reaction of Si(OH)2(OSiH3)(CH2CH3) with HF in water to give SiF(OH)2(CH2CH3) and SiH3(OH), in pure water, 1 M undissociated molecules, continuum solvation only; ωB97M-V/SMD//B3LYP-D4 (remark: checked against only a few measurements; the continuum hydrates HF too weakly); change in Gibbs energy on reaction at 25 °C: -31.9 kJ/mol; electronic reaction energy ΔE: -26.8 kJ/mol
the aqueous reaction HF + Si(OH)3(OSiH3) → H2O + SiF(OH)2(OSiH3), undissociated molecules at 1 mol/L in pure water, no explicit solvent; DLPNO-CCSD(T)/CBS//B3LYP-D4 plus ωB97M-V/SMD solvation (remark: checked against only a few measurements; the continuum hydrates HF too weakly); change in Gibbs energy on reaction at 25 °C: -34.0 kJ/mol
the aqueous reaction CH3COOH + Si(NH2)3(NHSiH3) → Si(NH2)3(OC(O)(CH3)) + SiH3(NH2), undissociated molecules at 1 mol/L in pure water, no explicit solvent; ωB97M-V/C-PCM//B3LYP-D4 (remark: checked against only a few measurements); change in Gibbs energy on reaction at 25 °C: -28.7 kJ/mol
reaction in water from reactants H3PO4 and SiF2(OH)2 to products H2O and SiF2(OH)(OP(O)(OH)2), in pure water, 1 M undissociated molecules, continuum solvation only; ωB97M-V/SMD//B3LYP-D4 (remark: checked against only a few measurements); change in Gibbs energy on reaction at 25 °C: 21.8 kJ/mol; electronic reaction energy ΔE: 3.2 kJ/mol
reaction of H2O2 with Ge(OH)4 in water to give H2O and Ge(OH)3(OOH), in pure water, 1 M undissociated molecules, continuum solvation only; r2SCAN-D4/SMD//B3LYP-D4 (remark: checked against only a few measurements); change in Gibbs energy on reaction at 25 °C: 18.5 kJ/mol
the aqueous reaction SiF3(CH2CH2SiH3) + H2O → SiH3(CH2CH3) + SiF3(OH), undissociated molecules at 1 mol/L in pure water, no explicit solvent; ωB97M-V/SMD//B3LYP-D4 (remark: checked against only a few measurements); change in Gibbs energy on reaction at 25 °C: -92.7 kJ/mol; electronic reaction energy ΔE: -78.2 kJ/mol
aqueous process that converts H2O2 + Ga(OH)2(OGaF2(H2O))(H2O) to GaF2(OOH)(H2O) + Ga(OH)3(H2O), in pure water, 1 M undissociated molecules, continuum solvation only; ωB97M-V/C-PCM//B3LYP-D4 (remark: checked against only a few measurements); change in Gibbs energy on reaction at 25 °C: 60.3 kJ/mol
aqueous reaction HF + H7F2N3Si3 (SMILES F[Si]1(F)N[SiH2]N[SiH2]N1) → SiF3(NHSiH2NHSiH2NH2), in pure water, 1 M undissociated molecules, continuum solvation only; LC-ωPBE-D3(BJ)/SMD//B3LYP-D4 (remark: checked against only a few measurements; the continuum hydrates HF too weakly); change in Gibbs energy on reaction at 25 °C: -34.9 kJ/mol
the aqueous reaction NH3 + GeH2(GeH3)2 → GeH4 + GeH2(NH2)(GeH3), undissociated molecules at 1 mol/L in pure water, no explicit solvent; ωB97M-V/SMD//B3LYP-D4 (remark: checked against only a few measurements); change in Gibbs energy on reaction at 25 °C: 37.1 kJ/mol; electronic reaction energy ΔE: 46.2 kJ/mol
aqueous reaction H3PO4 + [Si(OH)3(OGa(OH)3)]⁻ → [P(O)(OH)2(OGa(OH)3)]⁻ + Si(OH)4, in pure water, 1 M undissociated molecules, continuum solvation only; ωB97M-V/SMD//B3LYP-D4 (remark: checked against only a few measurements); change in Gibbs energy on reaction at 25 °C: -35.5 kJ/mol; electronic reaction energy ΔE: -40.5 kJ/mol
reaction of NH3 with SiBr(SiH3)3 in water to give HBr and Si(NH2)(SiH3)3, in pure water, 1 M undissociated molecules, continuum solvation only; ωB97M-V/SMD//B3LYP-D4 (remark: checked against only a few measurements); change in Gibbs energy on reaction at 25 °C: 61.5 kJ/mol; electronic reaction energy ΔE: 69.1 kJ/mol
reaction of H2O with SnH3(GeH3) in water to give GeH3(OH) and SnH4, in pure water, 1 M undissociated molecules, continuum solvation only; ωB97M-V/C-PCM//B3LYP-D4 (remark: checked against only a few measurements); change in Gibbs energy on reaction at 25 °C: 17.3 kJ/mol
reaction of Sn(OH)3(OIn(OH)2(H2O)) with H2O2 in water to yield Sn(OH)3(OOH) and In(OH)3(H2O), in pure water, 1 M undissociated molecules, continuum solvation only; LC-ωPBE-D3(BJ)/SMD//B3LYP-D4 (remark: checked against only a few measurements); change in Gibbs energy on reaction at 25 °C: 22.2 kJ/mol
reaction of HF with GeF(SiH3)3 in water to give GeF2(SiH3)2 and SiH4, in pure water, 1 M undissociated molecules, continuum solvation only; PBE0-D3(BJ)/SMD//B3LYP-D4 (remark: checked against only a few measurements; the continuum hydrates HF too weakly); change in Gibbs energy on reaction at 25 °C: -34.8 kJ/mol
reaction of SiHF(SiH3)2 with H2O2 in water to give SiHF(SiH3)(OSiH3) and H2O, in pure water, 1 M undissociated molecules, continuum solvation only; DLPNO-CCSD(T)/CBS//B3LYP-D4 plus ωB97M-V/SMD solvation (remark: checked against only a few measurements); change in Gibbs energy on reaction at 25 °C: -537.2 kJ/mol
reaction of H2O2 with SiH(OH)(GeH3)(SiH3) in water to give H2O and Si(OH)2(GeH3)(SiH3), in pure water, 1 M undissociated molecules, continuum solvation only; DLPNO-CCSD(T)/CBS//B3LYP-D4 plus ωB97M-V/SMD solvation (remark: checked against only a few measurements); change in Gibbs energy on reaction at 25 °C: -444.0 kJ/mol
reaction of Si(OH)3(OGe(OH)3) with HCl in water to yield Si(OH)4 and GeCl(OH)3, in pure water, 1 M undissociated molecules, continuum solvation only; ωB97M-V/SMD//B3LYP-D4 (remark: checked against only a few measurements); change in Gibbs energy on reaction at 25 °C: -30.9 kJ/mol; electronic reaction energy ΔE: -24.4 kJ/mol
reaction of Si(OH)2(CH3)(OSiH3) with H2O in water to give CH4 and Si(OH)3(OSiH3), in pure water, 1 M undissociated molecules, continuum solvation only; ωB97M-V/SMD//B3LYP-D4 (remark: checked against only a few measurements); change in Gibbs energy on reaction at 25 °C: -99.1 kJ/mol; electronic reaction energy ΔE: -87.7 kJ/mol
aqueous reaction Si(NH2)3(NHSi(NH2)3) + H3PO4 → Si(NH2)4 + Si(NH2)3(OP(O)(OH)2), in pure water, 1 M undissociated molecules, continuum solvation only; LC-ωPBE-D3(BJ)/SMD//B3LYP-D4 (remark: checked against only a few measurements); change in Gibbs energy on reaction at 25 °C: -81.9 kJ/mol
aqueous process that converts HCl + Ga(OH)2(OGaF(OH)(H2O))(H2O) to GaFCl(OH)(H2O) + Ga(OH)3(H2O), in pure water, 1 M undissociated molecules, continuum solvation only; ωB97M-V/SMD//B3LYP-D4 (remark: checked against only a few measurements); change in Gibbs energy on reaction at 25 °C: -27.0 kJ/mol; electronic reaction energy ΔE: -16.8 kJ/mol
aqueous reaction SiF3(N(SiH3)2) + H2SO4 → SiF3(OS(O)2(OH)) + SiH3(NHSiH3), in pure water, 1 M undissociated molecules, continuum solvation only; LC-ωPBE-D3(BJ)/SMD//B3LYP-D4 (remark: checked against only a few measurements); change in Gibbs energy on reaction at 25 °C: 15.6 kJ/mol
reaction in water from reactants Si(NH2)2(NHSiH3)2 and H3PO4 to products SiH3(NH2) and Si(NH2)2(NHSiH3)(OP(O)(OH)2), in pure water, 1 M undissociated molecules, continuum solvation only; PBE0-D3(BJ)/SMD//B3LYP-D4 (remark: checked against only a few measurements); change in Gibbs energy on reaction at 25 °C: -67.9 kJ/mol
reaction in water from reactants Si(NH2)3(NHSiF3) and H3PO4 to products SiF3(NH2) and Si(NH2)3(OP(O)(OH)2), in pure water, 1 M undissociated molecules, continuum solvation only; LC-ωPBE-D3(BJ)/SMD//B3LYP-D4 (remark: checked against only a few measurements); change in Gibbs energy on reaction at 25 °C: -78.3 kJ/mol
reaction of Si(OH)(CH3)(OSiH3)2 with H2O in water to give CH4 and Si(OH)2(OSiH3)2, in pure water, 1 M undissociated molecules, continuum solvation only; PBE0-D3(BJ)/SMD//B3LYP-D4 (remark: checked against only a few measurements); change in Gibbs energy on reaction at 25 °C: -90.3 kJ/mol
the aqueous reaction H2O + GeHF(SiH3)2 → H2 + GeF(OH)(SiH3)2, undissociated molecules at 1 mol/L in pure water, no explicit solvent; LC-ωPBE-D3(BJ)/SMD//B3LYP-D4 (remark: checked against only a few measurements); change in Gibbs energy on reaction at 25 °C: -10.0 kJ/mol
reaction of Ta(O)(OH)2(NHTa(O)(OH)2) with H2O2 in water to yield Ta(O)(OH)2(NH2) and Ta(O)(OH)2(OOH), in pure water, 1 M undissociated molecules, continuum solvation only; ωB97M-V/SMD//B3LYP-D4 (remark: checked against only a few measurements); change in Gibbs energy on reaction at 25 °C: -25.6 kJ/mol; electronic reaction energy ΔE: -30.3 kJ/mol
reaction of H2O with Si(GeH3)(OSiH3)3 in water to give Si(OH)(OSiH3)3 and GeH4, in pure water, 1 M undissociated molecules, continuum solvation only; r2SCAN-D4/SMD//B3LYP-D4 (remark: checked against only a few measurements); change in Gibbs energy on reaction at 25 °C: -109.7 kJ/mol
reaction of H2O with SiH2(OH)(SiH2SiH3) in water to give SiH2(OH)2 and Si2H6, in pure water, 1 M undissociated molecules, continuum solvation only; r2SCAN-D4/SMD//B3LYP-D4 (remark: checked against only a few measurements); change in Gibbs energy on reaction at 25 °C: -107.4 kJ/mol
reaction of H2O with GeF(SiH3)3 in water to give GeF(OH)(SiH3)2 and SiH4, in pure water, 1 M undissociated molecules, continuum solvation only; ωB97M-V/SMD//B3LYP-D4 (remark: checked against only a few measurements); change in Gibbs energy on reaction at 25 °C: -25.7 kJ/mol; electronic reaction energy ΔE: -9.7 kJ/mol
reaction of H2O2 with SiH(OH)(GeH3)2 in water to give H2O and SiH(OH)(GeH3)(OGeH3), in pure water, 1 M undissociated molecules, continuum solvation only; PBE0-D3(BJ)/SMD//B3LYP-D4 (remark: checked against only a few measurements); change in Gibbs energy on reaction at 25 °C: -433.3 kJ/mol
reaction of W(O)2(OH)(OW(O)2(OH)) with HBr in water to yield W(O)2Br(OH) and W(O)2(OH)2, in pure water, 1 M undissociated molecules, continuum solvation only; LC-ωPBE-D3(BJ)/SMD//B3LYP-D4 (remark: checked against only a few measurements); change in Gibbs energy on reaction at 25 °C: 3.7 kJ/mol
reaction H3PO4 + InCl2(SbH2)(H2O) → P(O)(OH)2(OInCl2(H2O)) + SbH3 in aqueous solution, in pure water, 1 M undissociated molecules, continuum solvation only; LC-ωPBE-D3(BJ)/SMD//B3LYP-D4 (remark: checked against only a few measurements); change in Gibbs energy on reaction at 25 °C: 16.3 kJ/mol